Calculated properties

BEEF-vdW predicts that a neutral Zn interstitial in Cu3AsS4 [P-43m] (32-atom cell) (remark: doubtful: a label or description may not fit the structure that was computed) has a density of states within about 0.4 eV of the Fermi level of 0.326 states/eV per atom. r2SCAN+D3(BJ) predicts that Ti4N [Cmmm] has a density of states within about 0.4 eV of the Fermi level of 0.740 states/eV per atom.